DFT results

The (100) surface of CsRbBi2S4 (C2) (11.8 Å film) was studied in LDA (remark: doubtful: it includes the strain energy of another functional's geometry), where its surface energy per unit area equals 0.28 J/m^2.
a SnAu$_{2}$In$_{2}$(0001) slab (P$\bar{3}$m1) (12.8 Å slab) was studied in MACE-MPA-0 (machine-learned potential), where its surface energy per unit area equals 0.29 J/m^2.
a LuNaPo$_{2}$(11$\bar{2}$0) slab (R$\bar{3}$m) (8.8 Å slab) was studied in HSE06, where its surface energy per unit area equals 0.44 J/m^2.
an AuZr$_{2}$Ge$_{2}$(100) slab (P4/mbm) (13.6 Å slab) was studied in PBEsol, where its surface energy per unit area equals 1.75 J/m^2.
Within MACE-MPA-0 (machine-learned potential), a Sn$_{2}$Ga$_{3}$CoSc$_{3}$(10$\bar{1}$0) slab (P$\bar{6}$2m) (12.0 Å slab) is found to have a surface energy per unit area of 0.87 J/m^2.
The (11-20) surface of Y2TeS (P63/mmc) (4.0 Å film) was studied in r²SCAN+SOC (remark: doubtful: it includes the strain energy of another functional's geometry), where its surface energy per unit area equals 0.81 J/m^2.
Within LDA, a Nb$_{2}$Si(101) slab (I4/mcm) (9.8 Å slab) (remark: doubtful: it includes the strain energy of another functional's geometry) is found to have a surface energy per unit area of 2.71 J/m^2.
an AuURbTe$_{3}$(110) slab (Cmcm) (12.5 Å slab) was studied in LDA (remark: doubtful: it includes the strain energy of another functional's geometry), where its surface energy per unit area equals 0.53 J/m^2.
Within r²SCAN+D3(BJ)-ATM+SOC, a V$_{4}$GeSiN$_{2}$(11$\bar{2}$0) slab (P$\bar{6}$m2) (7.3 Å slab) (remark: doubtful: it includes the strain energy of another functional's geometry) is found to have a surface energy per unit area of 2.26 J/m^2.
a Rh$_{2}$YAs$_{2}$(100) slab (P4/nmm) (6.2 Å slab) was studied in MS1 (remark: doubtful: it includes the strain energy of another functional's geometry), where its surface energy per unit area equals 1.21 J/m^2.
a K$_{2}$HOBr(010) slab (P2$_{1}$/m) (6.3 Å slab) was studied in LDA (remark: doubtful: it includes the strain energy of another functional's geometry), where its surface energy per unit area equals 0.35 J/m^2.
an AlInSc$_{2}$N$_{4}$(110) slab (P4mm) (4.5 Å slab) was studied in r²SCAN+D3(BJ), where its surface energy per unit area equals 1.33 J/m^2.
Within vdW-DF3-opt2, an AlNb$_{4}$GeC$_{2}$(11$\bar{2}$0) slab (P$\bar{6}$m2) (7.9 Å slab) (remark: doubtful: it includes the strain energy of another functional's geometry) is found to have a surface energy per unit area of 2.71 J/m^2.
Within PET-OMat-S (machine-learned potential), an Ag$_{4}$La$_{5}$(010) slab (C2/m) (6.0 Å slab) is found to have a surface energy per unit area of 0.67 J/m^2.
Within mBEEF, an AuRb$_{2}$Cl(10$\bar{1}$0) slab (R$\bar{3}$m) (6.8 Å slab) (remark: doubtful: it includes the strain energy of another functional's geometry) is found to have a surface energy per unit area of 0.31 J/m^2.
a WLuO$_{4}$(010) slab (P2/c) (5.5 Å slab) was studied in PBEsol, where its surface energy per unit area equals 0.80 J/m^2.
a Ti$_{5}$Sb$_{3}$(101) slab (I4/mcm) (7.2 Å slab) was studied in HSE06 (remark: doubtful: it includes the strain energy of another functional's geometry), where its surface energy per unit area equals 1.08 J/m^2.
Within PBEsol, the (101) surface of NiCu4Al5 (P4/mmm) (8.7 Å film) is found to have a surface energy per unit area of 1.63 J/m^2.
a Zr$_{3}$HfCN$_{3}$(110) slab (P4mm) (6.9 Å slab) was studied in r²SCAN+SOC (remark: doubtful: it includes the strain energy of another functional's geometry), where its surface energy per unit area equals 1.58 J/m^2.
a FrHPo(010) slab (Amm2) (6.2 Å slab) was studied in HISS, where its surface energy per unit area equals 0.15 J/m^2.
Within LDA, an Al$_{4}$YMg(10$\bar{1}$0) slab (P$\bar{3}$m1) (14.3 Å slab) (remark: doubtful: it includes the strain energy of another functional's geometry) is found to have a surface energy per unit area of 1.25 J/m^2.
a GaNbZr(100) slab (I4/mmm) (5.7 Å slab) was studied in HSE06 (remark: doubtful: it includes the strain energy of another functional's geometry), where its surface energy per unit area equals 2.34 J/m^2.
The (11-20) surface of Mg2HgZnS4 (P3m1) (6.0 Å film) was studied in PBEsol, where its surface energy per unit area equals 0.48 J/m^2.
a magnesium metavanadate(001) slab (C2/c) (10.8 Å slab) was studied in PBEsol, where its surface energy per unit area equals 0.81 J/m^2.